Computed values

At the r2SCAN+rVV10 level, an unsupported (01-12) slab of corundum-type α-Al2O3 (space group R-3c) containing 8 cation layers ((hkl) relative to a 4.8 Å × 4.8 Å × 13.0 Å cell, 2 × 2 in-plane supercell, adsorbate-free, 2 Mg on Al sites with 1 V_O per 97 Å² cell, dopants in the first cation layer) (remark: not checked against measurements) shows an average change in bond vectors upon doping, cation layer 7 counted from the surface near the dopants of 0.00 angstrom and an average change in bond vectors upon doping, cation layer 8 counted from the surface near the dopants of 0.00 angstrom.